First-principles data

Within r2SCAN-D4//ωB97X-D3(BJ), the gas-phase dissociative electron attachment e⁻ + MoBr5 → MoBr4⁻ + Br (remark: not checked against measurements) is found to have an E_th (thermochemical, 0 K) of -1.20 eV.

Within ωB97M-V//ωB97X-D3(BJ), the gas-phase ion-pair formation e⁻ + Fe(CO)3(SMe2) → Fe(CO)3⁻ + Me2S⁺ + e⁻ (remark: not checked against measurements; a ground state's spin is unsure) is found to have an E_th (thermochemical, 0 K) of 8.42 eV.

Cl atom elimination from AsCl₂Br upon gas-phase electron capture to leave the AsClBr⁻ anion was studied in ωB97M-V//ωB97X-D3(BJ) (remark: not checked against measurements; a ground state's spin is unsure), where its E_th (thermochemical, 0 K) equals 1.28 eV.

the gas-phase dissociative ionization e⁻ + Si3H8 → SiH(SiH3)2 + H⁺ + 2 e⁻ was studied in r2SCAN-D4//ωB97X-D3(BJ) (remark: not checked against measurements), where its E_th (thermochemical, 0 K) equals 17.08 eV.

dissociative electron attachment to gas-phase AgCl(C₂H₄) giving Ag(C₂H₄)⁻ (a weakly bound complex of fragments) + Cl was studied in B2GP-PLYP-D3(BJ)//ωB97X-D3(BJ) (remark: not checked against measurements), where its E_th (thermochemical, 0 K) equals 3.00 eV.

the gas-phase dissociative electron attachment e⁻ + NbMe → Nb⁻ + CH3 was studied in r2SCAN-D4//ωB97X-D3(BJ) (remark: not checked against measurements; an atom's spin-orbit lowering may be too small), where its E_th (thermochemical, 0 K) equals 1.90 eV.

Within ωB97M-V//ωB97X-D3(BJ), the ionizing collision of an electron with a free CH₃CF₂ molecule producing CH₃CF + F⁺ + 2e (parent molecule: 1,1-difluoroethyl radical) (remark: not checked against measurements) is found to have an E_th (thermochemical, 0 K) of 22.00 eV.

Within B2GP-PLYP-D3(BJ)//ωB97X-D3(BJ), the gas-phase dissociative electron attachment e⁻ + Hf(OEt)4 → Hf(OEt)3 + OEt⁻ (remark: not checked against measurements) is found to have an E_th (thermochemical, 0 K) of 3.55 eV.

the gas-phase dissociative electron attachment e⁻ + Ge(OH)(OtBu) → Ge(OH)⁻ + OtBu was studied in r2SCAN-D4//ωB97X-D3(BJ) (remark: not checked against measurements), where its E_th (thermochemical, 0 K) equals 3.14 eV.

the gas-phase dissociative ionization e⁻ + BH3(NCMe) → BH2(NCMe) + H⁺ + 2 e⁻ (NCMe: acetonitrile) was studied in B2GP-PLYP-D3(BJ)//ωB97X-D3(BJ) (remark: not checked against measurements), where its E_th (thermochemical, 0 K) equals 16.75 eV.

the gas-phase ion-pair formation e⁻ + SnH2(OMe) → SnH(OMe)⁺ + H⁻ + e⁻ was studied in ωB97M-V//ωB97X-D3(BJ) (remark: not checked against measurements), where its E_th (thermochemical, 0 K) equals 9.31 eV.

Within r2SCAN-D4//ωB97X-D3(BJ), the gas-phase dipolar dissociation e⁻ + GeF₄(OH₂) → GeF₄⁻ + H₂O⁺ + e⁻ (remark: not checked against measurements) is found to have an E_th (thermochemical, 0 K) of 11.14 eV.

Within ωB97M-V//ωB97X-D3(BJ), the gas-phase dissociative ionization e⁻ + GeH3(SiMe3) → GeH3⁺ + SiMe3 + 2 e⁻ (remark: not checked against measurements) is found to have an E_th (thermochemical, 0 K) of 11.17 eV.

the gas-phase ion-pair dissociation e⁻ + WSF₃ → WSF₂⁺ + F⁻ + e⁻ was studied in PBE0-D3(BJ)//ωB97X-D3(BJ) (remark: not checked against measurements), where its E_th (thermochemical, 0 K) equals 10.37 eV.

Within ωB97M-V//ωB97X-D3(BJ), the gas-phase dissociative ionization e⁻ + Hf(vinyl)(OMe)3 → Hf(OMe)3 + C2H3⁺ + 2 e⁻ (remark: not checked against measurements) is found to have an E_th (thermochemical, 0 K) of 12.24 eV.

the gas-phase dissociative electron attachment e⁻ + Ti(CF3)Cl3 → TiCl3 + CF3⁻ was studied in B2GP-PLYP-D3(BJ)//ωB97X-D3(BJ) (remark: not checked against measurements), where its E_th (thermochemical, 0 K) equals 0.44 eV.

Within ωB97M-V//ωB97X-D3(BJ), dissociative electron attachment to gas-phase SiCl₂(NiPr₂) yielding Cl⁻ and SiCl(NiPr₂) (remark: not checked against measurements) is found to have an E_th (thermochemical, 0 K) of -0.96 eV.

Within r2SCAN-D4//ωB97X-D3(BJ), electron-induced dipolar dissociation (DD) of an isolated RuO molecule into Ru⁺ and O⁻ (remark: not checked against measurements; includes a large, rough spin-orbit shift; an atom's spin-orbit lowering may be too small) is found to have an E_th (thermochemical, 0 K) of 11.26 eV.

Within r2SCAN-D4//ωB97X-D3(BJ), the gas-phase dissociative electron attachment e⁻ + GaCl(OiPr) → GaCl + OiPr⁻ (remark: not checked against measurements) is found to have an E_th (thermochemical, 0 K) of -0.05 eV.

the gas-phase dissociative ionization e⁻ + SOBr → SO⁺ + Br + 2 e⁻ was studied in CCSD(T)//ωB97X-D3(BJ) (remark: not checked against measurements), where its E_th (thermochemical, 0 K) equals 11.97 eV.

the gas-phase ion-pair formation e⁻ + SnMe3(NSi2H6) → SnMe3⁺ + NSi2H6⁻ + e⁻ was studied in ωB97M-V//ωB97X-D3(BJ) (remark: not checked against measurements), where its E_th (thermochemical, 0 K) equals 7.10 eV.

the gas-phase dissociative electron attachment e⁻ + EtCOOH → CH3CHC(O)OH + H⁻ (parent molecule: propionic acid) was studied in CCSD(T)//ωB97X-D3(BJ) (remark: not checked against measurements), where its E_th (thermochemical, 0 K) equals 3.26 eV.

the ionizing collision of an electron with a free MoO(OH)₂ molecule producing Mo(OH)₂ + O⁺ + 2e was studied in PBE0-D3(BJ)//ωB97X-D3(BJ) (remark: not checked against measurements; a ground state's spin is unsure), where its E_th (thermochemical, 0 K) equals 20.34 eV.

Within r2SCAN-D4//ωB97X-D3(BJ), the gas-phase dissociative ionization e⁻ + MoO(NMe2)2 → MoO(NMe2)⁺ + NMe2 + 2 e⁻ (remark: not checked against measurements) is found to have an E_th (thermochemical, 0 K) of 10.30 eV.

the gas-phase DEA channel SiF(NH₂)₂ + e⁻ → SiF(NH₂) + NH₂⁻ was studied in CCSD(T)//ωB97X-D3(BJ) (remark: not checked against measurements), where its E_th (thermochemical, 0 K) equals 1.74 eV.

Within B2GP-PLYP-D3(BJ)//ωB97X-D3(BJ), the gas-phase dissociative electron attachment e⁻ + InF3(NCMe) → InF3⁻ + MeCN (NCMe: acetonitrile) (remark: not checked against measurements) is found to have an E_th (thermochemical, 0 K) of -1.32 eV.

Within B2GP-PLYP-D3(BJ)//ωB97X-D3(BJ), the gas-phase dissociative ionization e⁻ + SnHMe2 → SnMe2⁺ + H + 2 e⁻ (remark: not checked against measurements) is found to have an E_th (thermochemical, 0 K) of 9.50 eV.

Within B2GP-PLYP-D3(BJ)//ωB97X-D3(BJ), the ionizing collision of an electron with a free SFBr molecule producing SBr + F⁺ + 2e (remark: not checked against measurements) is found to have an E_th (thermochemical, 0 K) of 20.70 eV.

Within ωB97M-V//ωB97X-D3(BJ), the gas-phase dissociative ionization e⁻ + SH(OMe) → S(OMe) + H⁺ + 2 e⁻ (remark: not checked against measurements) is found to have an E_th (thermochemical, 0 K) of 16.70 eV.

the gas-phase dissociative ionization e⁻ + RhCp(CO)(NMe3) → RhCp(CO)⁺ + NMe3 + 2 e⁻ was studied in r2SCAN-D4//ωB97X-D3(BJ) (remark: not checked against measurements), where its E_th (thermochemical, 0 K) equals 8.31 eV.

Within ωB97M-V//ωB97X-D3(BJ), the gas-phase electron-impact dissociative ionization e + Ir(NH₂)₃ → Ir(NH₂)₂⁺ + NH₂ + 2e (remark: not checked against measurements; a ground state's spin is unsure) is found to have an E_th (thermochemical, 0 K) of 11.35 eV.

the gas-phase DEA channel SnH(OH)₃ + e⁻ → SnH(OH)₂ + OH⁻ was studied in B2GP-PLYP-D3(BJ)//ωB97X-D3(BJ) (remark: not checked against measurements), where its E_th (thermochemical, 0 K) equals 2.15 eV.